Computed values

[DFT (PBEsol)] Al₅As₂N₂P in No. 160, R3m chemical order, 40% hetero-pairs: energy per atom referenced to the R3m-ordered phase with 20% unlike pairs = -0.241 meV atom⁻¹
[DFT (PBEsol)] Be₂MgS₅Zn₂ in No. 160, R3m chemical order, 30% hetero-pairs: energy per atom referenced to the R3m-ordered phase with 20% unlike pairs = -1.659 meV atom⁻¹
[PET-OMat-S (machine-learned potential)] Al₂In₂N₅Sc in No. 160, R3m chemical order, 10% hetero-pairs: energy per atom referenced to the R3m-ordered phase with 20% unlike pairs = -5.131 meV atom⁻¹
[PET-MAD-S 1.6 (machine-learned potential)] Ge₄S₂SeTe in No. 160, R3m chemical order, 10% hetero-pairs: energy per atom referenced to the R3m-ordered phase with 20% unlike pairs = -2.047 meV atom⁻¹
[DFT (LDA)] S₃SeW₂ in No. 160, R3m chemical order, 5% hetero-pairs (remark: doubtful: it includes the strain energy of another functional's geometry): energy per atom referenced to the R3m-ordered phase with 20% unlike pairs = 0.160 meV atom⁻¹
[DFT (r2SCAN)] Pb₄SSe₂Te in No. 160, R3m chemical order, 10% hetero-pairs: energy per atom referenced to the R3m-ordered phase with 20% unlike pairs = 0.554 meV atom⁻¹
[hybrid DFT (HSE06)] CdHg₂MgSe₄ in No. 160, R3m chemical order, 30% hetero-pairs: energy per atom referenced to the R3m-ordered phase with 20% unlike pairs = 0.277 meV atom⁻¹